Relaxed structures from a DFT study of the reaction AlH3(N(CH3)3)* → AlH3* + N(CH3)3* on Al-terminated Al3Ti(110) precovered with 17.1 Al per nm²

They can include metastable forms and reference structures, such as a clean host or a free molecule. Learned potentials proposed many of the starting structures, and made any amorphous part.

A slab (Al90Ti18), relaxed in rev-vdW-DF2 with the first 48 atoms held:
108
Lattice="10.842 0 0 -2.7105 12.9145 0 0 0 30" pbc="T T F"
Al 1.355 2.152 6
Al 4.066 2.152 6
Al 6.776 2.152 6
Al 9.487 2.152 6
Al -1.355 6.457 6
Al 1.355 6.457 6
Al 4.066 6.457 6
Al 6.776 6.457 6
Al -1.355 10.762 6
Al 1.355 10.762 6
Al 4.066 10.762 6
Al 6.776 10.762 6
Al 0 0 7.355
Ti 2.711 0 7.355
Al 5.421 0 7.355
Ti 8.132 0 7.355
Ti 0 4.305 7.355
Al 2.71 4.305 7.355
Ti 5.421 4.305 7.355
Al 8.132 4.305 7.355
Al 0 8.61 7.355
Ti 2.711 8.61 7.355
Al 5.421 8.61 7.355
Ti 8.131 8.61 7.355
Al 1.355 2.152 8.71
Al 4.066 2.152 8.71
Al 6.776 2.152 8.71
Al 9.487 2.152 8.71
Al -1.355 6.457 8.71
Al 1.355 6.457 8.71
Al 4.066 6.457 8.71
Al 6.776 6.457 8.71
Al -1.355 10.762 8.71
Al 1.355 10.762 8.71
Al 4.066 10.762 8.71
Al 6.776 10.762 8.71
Ti 0 0 10.066
Al 2.711 0 10.066
Ti 5.421 0 10.066
Al 8.132 0 10.066
Al 0 4.305 10.066
Ti 2.71 4.305 10.066
Al 5.421 4.305 10.066
Ti 8.132 4.305 10.066
Ti 0 8.61 10.066
Al 2.711 8.61 10.066
Ti 5.421 8.61 10.066
Al 8.131 8.61 10.066
Al 1.356 2.153 11.408
Al 4.065 2.153 11.409
Al 6.777 2.153 11.409
Al 9.486 2.153 11.41
Al -1.355 6.458 11.408
Al 1.355 6.458 11.409
Al 4.066 6.458 11.408
Al 6.776 6.458 11.41
Al -1.356 10.763 11.409
Al 1.356 10.763 11.408
Al 4.065 10.763 11.409
Al 6.777 10.763 11.408
Ti 2.711 0.001 12.713
Ti 8.132 0.001 12.714
Ti 0 4.306 12.714
Ti 5.422 4.307 12.714
Ti 2.711 8.611 12.712
Ti 8.132 8.611 12.713
Al 0 0.004 12.859
Al 5.421 0.004 12.86
Al 2.711 4.309 12.861
Al 8.132 4.309 12.859
Al 0 8.614 12.859
Al 5.421 8.614 12.858
Al 1.356 2.159 14.131
Al 4.065 2.157 14.13
Al 6.777 2.159 14.131
Al 9.486 2.158 14.131
Al -1.355 6.464 14.131
Al 1.355 6.463 14.13
Al 4.067 6.465 14.13
Al 6.777 6.463 14.131
Al -1.356 10.767 14.13
Al 1.356 10.768 14.13
Al 4.066 10.767 14.13
Al 6.777 10.768 14.13
Al 2.706 0.013 15.517
Al 8.127 0.015 15.518
Al -0.004 4.321 15.518
Al 5.416 4.322 15.518
Al 2.706 8.624 15.515
Al 8.127 8.626 15.518
Al -0.005 0.023 15.736
Al 5.417 0.022 15.739
Al 2.706 4.328 15.74
Al 8.127 4.33 15.736
Al -0.005 8.633 15.736
Al 5.417 8.634 15.736
Al 1.353 2.176 16.971
Al 4.06 2.178 16.965
Al 6.775 2.178 16.971
Al 9.48 2.18 16.966
Al -1.359 6.483 16.97
Al 1.349 6.486 16.964
Al 4.063 6.485 16.97
Al 6.771 6.485 16.966
Al -1.362 10.789 16.965
Al 1.353 10.785 16.97
Al 4.059 10.786 16.964
Al 6.774 10.788 16.969
